According to r2SCAN-D4//ωB97X-D3(BJ), the gas-phase ligand exchange HfF4 + SiH(CH3)3 → HfHF3 + SiF(CH3)3 (remark: not checked against measurements) has an enthalpy change from reactants to products at 298 K of 64.5 kJ mol⁻¹.
According to ωB97M-V//ωB97X-D3(BJ), the gas-phase reaction Sn(CH3)3(OH) + H2O → Sn(CH3)2(OH)2 + CH4 has an enthalpy change from reactants to products at 298 K of -56.0 kJ mol⁻¹, a Gibbs free energy of reaction at 100 °C and 1 bar of -50.6 kJ mol⁻¹, a Gibbs free energy of reaction at 200 °C and 1 bar of -49.3 kJ mol⁻¹, a Gibbs free energy of reaction at 300 °C and 1 bar of -48.1 kJ mol⁻¹ and a Gibbs free energy of reaction at 400 °C and 1 bar of -46.8 kJ mol⁻¹.
At the r2SCAN-D4//ωB97X-D3(BJ) level, the gas-phase oxidative addition IrCp(CO) + Cl2 → IrCpCl2(CO) (remark: the same calculation in ωB97M-V missed its lab check on transition metals' reaction enthalpies; strong spin-orbit coupling is left out) shows an enthalpy change from reactants to products at 298 K of -397.5 kJ mol⁻¹.
According to ωB97M-V//ωB97X-D3(BJ), the gas-phase oxidative addition Co(CO)3 + CH3OH → CoH(CH3O)(CO)3 (remark: this method missed its lab check on transition metals' reaction enthalpies; the path may end in a higher isomer of the product) has an enthalpy change from reactants to products at 298 K of 28.6 kJ mol⁻¹, a Gibbs free energy of reaction at 100 °C and 1 bar of 83.6 kJ mol⁻¹, a Gibbs free energy of reaction at 200 °C and 1 bar of 98.8 kJ mol⁻¹, a Gibbs free energy of reaction at 300 °C and 1 bar of 113.9 kJ mol⁻¹ and a Gibbs free energy of reaction at 400 °C and 1 bar of 128.7 kJ mol⁻¹.
According to r2SCAN-D4//ωB97X-D3(BJ), the gas-phase reaction SiBr4 + PH3 → PH2SiBr3 + HBr has an enthalpy change from reactants to products at 298 K of 52.2 kJ mol⁻¹.
According to CCSD(T)//ωB97X-D3(BJ), SiHBr3 + AlH3 → SiH2Br2 + AlH2Br (gas-phase ligand exchange) (remark: not checked against measurements) has an enthalpy change from reactants to products at 298 K of -78.2 kJ mol⁻¹.
At the PBE0-D3(BJ)//ωB97X-D3(BJ) level, the gas-phase protolysis TaH3Cp2 + CH3CH2OH → TaH2(CH3CH2O)Cp2 + H2 (remark: the same calculation in ωB97M-V missed its lab check on transition metals' reaction enthalpies) shows an enthalpy change from reactants to products at 298 K of -12.4 kJ mol⁻¹.
At the r2SCAN-D4//ωB97X-D3(BJ) level, the gas-phase reaction Ni(tmeda)Cl2 + Cl → Ni(CH3N(CH3)CH2CHN(CH3)CH3)Cl2 + HCl (tmeda: tetramethylethylenediamine) (remark: the same calculation in ωB97M-V missed its lab check on transition metals' reaction enthalpies; spin-contaminated) shows an enthalpy change from reactants to products at 298 K of -100.4 kJ mol⁻¹.
According to ωB97M-V//ωB97X-D3(BJ), the gas-phase abstraction Ni(Me-amd)2 + OH → Ni(CH3NC(CH2)NCH3)(Me-amd) + H2O (Me-amd: N,N'-dimethylacetamidinate) (remark: this method missed its lab check on transition metals' reaction enthalpies) has an enthalpy change from reactants to products at 298 K of -82.0 kJ mol⁻¹, a Gibbs free energy of reaction at 100 °C and 1 bar of -88.8 kJ mol⁻¹, a Gibbs free energy of reaction at 200 °C and 1 bar of -90.8 kJ mol⁻¹, a Gibbs free energy of reaction at 300 °C and 1 bar of -93.0 kJ mol⁻¹ and a Gibbs free energy of reaction at 400 °C and 1 bar of -95.1 kJ mol⁻¹.
According to r2SCAN-D4//ωB97X-D3(BJ), the gas-phase reaction Sn(CH3O)(CH3)3 + CH3OH → Sn(CH3O)2(CH3)2 + CH4 has an enthalpy change from reactants to products at 298 K of -62.1 kJ mol⁻¹.
At the PW6B95-D3(BJ)//ωB97X-D3(BJ) level, the gas-phase reaction of W(CO)5 with HF giving the oxidative-addition product WHF(CO)5 (remark: the same calculation in ωB97M-V missed its lab check on transition metals' reaction enthalpies; the path may end in a higher isomer of the product) shows an enthalpy change from reactants to products at 298 K of -54.6 kJ mol⁻¹.
According to PBE0-D3(BJ)//ωB97X-D3(BJ), the gas-phase ligand exchange SiH2I2 + Al(N(CH3)2)3 → SiH2IN(CH3)2 + Al(N(CH3)2)2I (remark: not checked against measurements) has an enthalpy change from reactants to products at 298 K of -64.5 kJ mol⁻¹.
At the CCSD(T)//ωB97X-D3(BJ) level, the gas-phase oxidative addition CuCp + CH4 → CuH(CH3)Cp (remark: the same calculation in ωB97M-V missed its lab check on transition metals' reaction enthalpies; a large T1 diagnostic; a species has a lower, rearranged form; a species is a high-lying triplet, not what would really form) shows an enthalpy change from reactants to products at 298 K of 271.2 kJ mol⁻¹.
According to ωB97M-V//ωB97X-D3(BJ), the gas-phase reaction B(CH3)2(OCH3) + CH3OH → B(CH3)(OCH3)2 + CH4 has an enthalpy change from reactants to products at 298 K of -136.3 kJ mol⁻¹, a Gibbs free energy of reaction at 100 °C and 1 bar of -124.8 kJ mol⁻¹, a Gibbs free energy of reaction at 200 °C and 1 bar of -121.6 kJ mol⁻¹, a Gibbs free energy of reaction at 300 °C and 1 bar of -118.4 kJ mol⁻¹ and a Gibbs free energy of reaction at 400 °C and 1 bar of -115.1 kJ mol⁻¹.
According to CCSD(T)//ωB97X-D3(BJ), the gas-phase reaction NbH3Cl2 + H2 → NbH4Cl + HCl (remark: the same calculation in ωB97M-V missed its lab check on transition metals' reaction enthalpies) has an enthalpy change from reactants to products at 298 K of 205.3 kJ mol⁻¹.
At the r2SCAN-D4//ωB97X-D3(BJ) level, the gas-phase oxygen transfer NiCl2 + N2O → NiOCl2 + N2 (remark: the same calculation in ωB97M-V missed its lab check on transition metals' reaction enthalpies) shows an enthalpy change from reactants to products at 298 K of 24.3 kJ mol⁻¹.
According to CCSD(T)//ωB97X-D3(BJ), ZrHCl3 + AlH3 → ZrH2Cl2 + AlH2Cl (gas-phase ligand exchange) (remark: not checked against measurements) has an enthalpy change from reactants to products at 298 K of 52.0 kJ mol⁻¹.
According to ωB97M-V//ωB97X-D3(BJ), the gas-phase oxygen transfer TaHCp2 + N2O → TaH(O)Cp2 + N2 (remark: this method missed its lab check on transition metals' reaction enthalpies; strong spin-orbit coupling is left out) has an enthalpy change from reactants to products at 298 K of -473.6 kJ mol⁻¹, a Gibbs free energy of reaction at 100 °C and 1 bar of -472.4 kJ mol⁻¹, a Gibbs free energy of reaction at 200 °C and 1 bar of -472.1 kJ mol⁻¹, a Gibbs free energy of reaction at 300 °C and 1 bar of -471.9 kJ mol⁻¹ and a Gibbs free energy of reaction at 400 °C and 1 bar of -471.6 kJ mol⁻¹.
According to r2SCAN-D4//ωB97X-D3(BJ), the bimolecular gas-phase abstraction step SiCl3 + IrCl3 → SiCl4 + IrCl2 (remark: the same calculation in ωB97M-V missed its lab check on transition metals' reaction enthalpies; strong spin-orbit coupling is left out) has an enthalpy change from reactants to products at 298 K of -184.3 kJ mol⁻¹.
At the r2SCAN-D4//ωB97X-D3(BJ) level, the gas-phase reaction WH2(O)F2 + H2 → WH3(O)F + HF (remark: the same calculation in ωB97M-V missed its lab check on transition metals' reaction enthalpies) shows an enthalpy change from reactants to products at 298 K of 98.2 kJ mol⁻¹.
At the PW6B95-D3(BJ)//ωB97X-D3(BJ) level, the gas-phase oxidative addition RhCp + SiHCl3 → RhH(SiCl3)Cp (remark: the same calculation in ωB97M-V missed its lab check on transition metals' reaction enthalpies; an atom bridges the metal and another atom in the product) shows an enthalpy change from reactants to products at 298 K of -209.5 kJ mol⁻¹.
At the PW6B95-D3(BJ)//ωB97X-D3(BJ) level, the gas-phase abstraction Ir(cod)Cp + OH → Ir(cyclo[CH2CH2CHCHCH2CHCHCH])Cp + H2O (cod: 1,5-cyclooctadiene) (remark: the same calculation in ωB97M-V missed its lab check on transition metals' reaction enthalpies) shows an enthalpy change from reactants to products at 298 K of -111.2 kJ mol⁻¹.
According to ωB97M-V//ωB97X-D3(BJ), the gas-phase reaction Mo((CH3)3CN)2(N(CH3)2)2 + SiH3OH → Mo((CH3)3CN)2(N(CH3)2)(OSiH3) + HN(CH3)2 (second reactant: a molecular model of a lone silanol, in its smallest model; surface modeled: silica) (remark: not checked against measurements) has an enthalpy change from reactants to products at 298 K of -45.6 kJ mol⁻¹, a Gibbs free energy of reaction at 100 °C and 1 bar of -42.5 kJ mol⁻¹, a Gibbs free energy of reaction at 200 °C and 1 bar of -41.8 kJ mol⁻¹, a Gibbs free energy of reaction at 300 °C and 1 bar of -40.9 kJ mol⁻¹ and a Gibbs free energy of reaction at 400 °C and 1 bar of -40.0 kJ mol⁻¹.
According to PBE0-D3(BJ)//ωB97X-D3(BJ), the gas-phase ligand exchange TiHCl3 + BH3 → TiH2Cl2 + BH2Cl (remark: not checked against measurements) has an enthalpy change from reactants to products at 298 K of 95.9 kJ mol⁻¹.
At the r2SCAN-D4//ωB97X-D3(BJ) level, the gas-phase protolysis TaH2Cp2F + HF → TaHCp2F2 + H2 (remark: the same calculation in ωB97M-V missed its lab check on transition metals' reaction enthalpies) shows an enthalpy change from reactants to products at 298 K of -106.2 kJ mol⁻¹.
At the PBE0-D3(BJ)//ωB97X-D3(BJ) level, the gas-phase silylation Rh(Me-amd)(CO)2 + Si2H6 → Rh(SiH3)(CO)2 + SiH3N(C(CH3)(NCH3))(CH3) (Me-amd: N,N'-dimethylacetamidinate) (remark: not checked against measurements) shows an enthalpy change from reactants to products at 298 K of 31.6 kJ mol⁻¹.
At the PW6B95-D3(BJ)//ωB97X-D3(BJ) level, the gas-phase reaction Ta(CH3)3Cl2 + HCOOH → Ta(HCOO)(CH3)2Cl2 + CH4 (remark: the same calculation in ωB97M-V missed its lab check on transition metals' reaction enthalpies) shows an enthalpy change from reactants to products at 298 K of -146.0 kJ mol⁻¹.
At the ωB97M-V//ωB97X-D3(BJ) level, the gas-phase abstraction SiH(N(CH3)2)3 + H → SiH(N(CH2)(CH3))(N(CH3)2)2 + H2 shows an enthalpy change from reactants to products at 298 K of -52.6 kJ mol⁻¹, a Gibbs free energy of reaction at 100 °C and 1 bar of -63.6 kJ mol⁻¹, a Gibbs free energy of reaction at 200 °C and 1 bar of -66.9 kJ mol⁻¹, a Gibbs free energy of reaction at 300 °C and 1 bar of -70.3 kJ mol⁻¹ and a Gibbs free energy of reaction at 400 °C and 1 bar of -73.9 kJ mol⁻¹.
According to PBE0-D3(BJ)//ωB97X-D3(BJ), the gas-phase reaction of CoH(PF3)3 with Si2H6 giving the oxidative-addition product CoH(SiH3)2(PF3)3 (remark: the same calculation in ωB97M-V missed its lab check on transition metals' reaction enthalpies) has an enthalpy change from reactants to products at 298 K of -150.3 kJ mol⁻¹.
At the ωB97M-V//ωB97X-D3(BJ) level, the gas-phase protolysis MoHCp(CO)3 + CH3OH → Mo(CH3O)Cp(CO)3 + H2 (remark: this method missed its lab check on transition metals' reaction enthalpies) shows an enthalpy change from reactants to products at 298 K of 61.4 kJ mol⁻¹, a Gibbs free energy of reaction at 100 °C and 1 bar of 79.2 kJ mol⁻¹, a Gibbs free energy of reaction at 200 °C and 1 bar of 83.7 kJ mol⁻¹, a Gibbs free energy of reaction at 300 °C and 1 bar of 87.9 kJ mol⁻¹ and a Gibbs free energy of reaction at 400 °C and 1 bar of 91.8 kJ mol⁻¹.
At the ωB97M-V//ωB97X-D3(BJ) level, the gas-phase oxidative addition MoHCp(CO)2 + HI → MoH2CpI(CO)2 (remark: this method missed its lab check on transition metals' reaction enthalpies) shows an enthalpy change from reactants to products at 298 K of -163.0 kJ mol⁻¹, a Gibbs free energy of reaction at 100 °C and 1 bar of -106.3 kJ mol⁻¹, a Gibbs free energy of reaction at 200 °C and 1 bar of -90.7 kJ mol⁻¹, a Gibbs free energy of reaction at 300 °C and 1 bar of -75.2 kJ mol⁻¹ and a Gibbs free energy of reaction at 400 °C and 1 bar of -59.7 kJ mol⁻¹.
At the PW6B95-D3(BJ)//ωB97X-D3(BJ) level, the Ir(Me-amd)(CO)2 + SiH2Cl2 → Ir(Me-amd)(SiH2Cl)Cl(CO)2 oxidative addition in the gas phase (Me-amd: N,N'-dimethylacetamidinate) (remark: the same calculation in ωB97M-V missed its lab check on transition metals' reaction enthalpies; the path may end in a higher isomer of the product) shows an enthalpy change from reactants to products at 298 K of -33.8 kJ mol⁻¹.